MgTiRhGa (space group F-43m) was studied in PBEsol+DMFT, where its largest lasting magnetic moment of any d shell in the paramagnetic regime equals 0.000 μB and its largest unscreened (instantaneous) d-shell local moment equals 1.658 μB.
Within PBEsol+DMFT, Ti2PdAl3 (space group R-3m) is found to have a largest lasting magnetic moment of any d shell in the paramagnetic regime of 0.485 μB, a largest unscreened (instantaneous) d-shell local moment of 1.703 μB and a QP mass enhancement of 1.369.
Within PBEsol+DMFT, Ba2Rh (space group Fm-3m) is found to have a largest lasting magnetic moment of any d shell in the paramagnetic regime of 0.025 μB, a largest unscreened (instantaneous) d-shell local moment of 0.869 μB and a QP mass enhancement of 1.015.
Within PBEsol+DMFT, ordered Zr0.5Ti0.5Co3Al2 (space group I4/mmm) is found to have a largest lasting magnetic moment of any d shell in the paramagnetic regime of 0.298 μB, a largest unscreened (instantaneous) d-shell local moment of 1.586 μB and a QP mass enhancement of 1.554.
Nb2ZnCl6 (space group C2/m) (cell parameters taken from Nb2CdCl6) was studied in PBEsol+DMFT, where its largest lasting magnetic moment of any d shell in the paramagnetic regime equals 0.260 μB, its largest unscreened (instantaneous) d-shell local moment equals 1.606 μB and its QP mass enhancement equals 1.384.
NbBSe (space group R-3m) (uniaxial [1-100] strain of -0.75%) was studied in PBEsol+DMFT, where its largest lasting magnetic moment of any d shell in the paramagnetic regime equals 0.000 μB, its largest unscreened (instantaneous) d-shell local moment equals 1.682 μB and its QP mass enhancement equals 1.056.
Zr2Ru3GeSi3 (space group Amm2) was studied in PBEsol+DMFT, where its largest lasting magnetic moment of any d shell in the paramagnetic regime equals 0.078 μB, its largest unscreened (instantaneous) d-shell local moment equals 1.485 μB and its QP mass enhancement equals 1.095.
CaMgVI6 (space group P312) was studied in PBEsol+DMFT, where its largest lasting magnetic moment of any d shell in the paramagnetic regime equals 3.015 μB and its largest unscreened (instantaneous) d-shell local moment equals 3.099 μB.
Within PBEsol+DMFT, Ti2AgIn (space group P4/mmm) is found to have a largest lasting magnetic moment of any d shell in the paramagnetic regime of 0.543 μB, a largest unscreened (instantaneous) d-shell local moment of 1.735 μB and a QP mass enhancement of 1.562.
Within PBEsol+DMFT, β-MoB (ε_biax = +2.4% in the (100) plane) is found to have a largest lasting magnetic moment of any d shell in the paramagnetic regime of 0.060 μB, a largest unscreened (instantaneous) d-shell local moment of 1.722 μB and a QP mass enhancement of 1.091.
Sr2Ru4GaGeAs2 (space group Amm2) was studied in PBEsol+DMFT, where its largest lasting magnetic moment of any d shell in the paramagnetic regime equals 0.093 μB, its largest unscreened (instantaneous) d-shell local moment equals 1.444 μB and its QP mass enhancement equals 1.125.
Within PBEsol+DMFT, Heusler MnFe2Si (ε_biax = +1.6% in the (110) plane) is found to have a largest lasting magnetic moment of any d shell in the paramagnetic regime of 2.700 μB and a largest unscreened (instantaneous) d-shell local moment of 3.040 μB.
TaMo (space group Cmmm) was studied in PBEsol+DMFT, where its largest lasting magnetic moment of any d shell in the paramagnetic regime equals 0.053 μB, its largest unscreened (instantaneous) d-shell local moment equals 1.742 μB and its QP mass enhancement equals 1.046.
TiMoReS6 (space group Cm) (at 1.5 GPa) was studied in PBEsol+DMFT, where its largest lasting magnetic moment of any d shell in the paramagnetic regime equals 0.109 μB, its largest unscreened (instantaneous) d-shell local moment equals 1.740 μB and its QP mass enhancement equals 1.112.
Within PBEsol+DMFT, CuC2N2O2 (space group P-1) (remark: not the ground state) is found to have a largest lasting magnetic moment of any d shell in the paramagnetic regime of 0.817 μB and a largest unscreened (instantaneous) d-shell local moment of 0.923 μB.
Ni5Al3 (space group Cmmm) (ε_biax = +1% in the (100) plane) was studied in PBEsol+DMFT, where its largest lasting magnetic moment of any d shell in the paramagnetic regime equals 0.061 μB, its largest unscreened (instantaneous) d-shell local moment equals 0.994 μB and its QP mass enhancement equals 1.303.